[r²SCAN+rVV10 with HSE06 band edges] BiSbTe3 (space group P2/m), Cd on Bi's site, an ordered alloy, with the pure elements as reservoirs (remark: an unsure finite-size correction; not checked against measurements): energy of defect formation with the Fermi level at the gap centre = -0.29 eV, most stable charge state with the Fermi level at midgap = -1 e